{"compound": "gas-phase silyl-transfer TS leading from the reactants IrCl(CO)3 and SiH2Cl2 to the products Ir(SiHCl2)(CO)3 and HCl", "system": "singlet path, step 2 of 2", "method": "ωB97X-D3(BJ)", "length of the Ir–Cl bond that is cleaved in the reaction [Å]": 2.59, "Mayer bond order of the reaction's scissile Ir–Cl bond": 0.35, "length of the H–Si bond that is cleaved in the reaction [Å]": 3.74, "Mayer bond order of the reaction's scissile H–Si bond": 0.00, "r_Ir–Si (bond formed during the reaction) [Å]": 2.32, "Mayer bond order for the iridium–silicon bond established in the course of the reaction": 0.88}
{"compound": "IrCl3···N2H4 precursor complex on the gas-phase protolysis pathway to Ir(NH2NH)Cl2 + HCl", "system": "triplet", "method": "ωB97X-D3(BJ)", "length of the Ir–Cl bond that is cleaved in the reaction [Å]": 2.26, "Mayer bond order of the reaction's scissile Ir–Cl bond": 0.92, "length of the H–N bond that is cleaved in the reaction [Å]": 1.02, "Mayer bond order of the reaction's scissile H–N bond": 0.94, "r_Ir–N (bond formed during the reaction) [Å]": 2.07, "Mayer bond order for the iridium–nitrogen bond established in the course of the reaction": 0.68}